DFT results

## (010) WAlO₄ surface [P2₁/c, monoclinic], thickness t = 9.0 Å
BEEF-vdW results
vacuum work function: 4.99 eV

## (010) Sc₆Te₂Se surface [C2/m, monoclinic], thickness t = 7.6 Å
GGA-PBEsol results
surface energy: 1.23 J/m²

## Fe₅CoRh₂ [I4/mmm, tetragonal]
HSE results
calculated bandgap energy: 0.00 eV

## ordered Sn₀.₃₇₅Si₀.₆₂₅ [Pm, monoclinic], Al-for-Sn substitution (Al(Sn)) (site 1 of 3), substitution level 1/12
MACE-MPA-0 (machine-learned potential) results
ΔE_sub: 0.09 eV

## Na3LiBe4Sb4 [I4mm]
PET-OMAD-S (machine-learned potential) results
V/N: 20.5 Å^3/atom

## Sc2Se2Te [Immm], Bi substituting for Te, 1 in 9
MS-PBEl results
cell spin magnetic moment: 1 μB
maximum atom-resolved spin moment: 0.320 μB

## delafossite AgInO₂, Mn-for-In substitution (Mn(In)), substitution level 1/7
HSE results
calculated highest occupied to lowest unoccupied eigenvalue gap: 1.547 eV
cell spin magnetic moment: 4 μB
maximum atom-resolved spin moment: 3.587 μB

## (010) Sr₃Ga₄ surface [Immm, orthorhombic], thickness t = 11.8 Å
GGA-PBEsol results
surface energy: 0.82 J/m²

## Ti₅Zn₄Al [P4/mmm, tetragonal]
PET-OMat-S (machine-learned potential) results
lowest q = 0 optical phonon frequency ν_opt (minus sign if imaginary): 66.49 cm^-1

## (110) CuAlGe surface [F4̄3m, cubic], thickness t = 4.1 Å
TM results
calculated bandgap energy: 0.00 eV

## (100) YbAu₂Si₂ surface [I4/mmm, tetragonal], thickness t = 10.6 Å
PBEsol+D3(BJ) results
remark: doubtful: it includes the strain energy of another functional's geometry
surface energy: 1.71 J/m²

## CrMoC [Ima2]
r²SCAN results
E_f: 0.27 eV/atom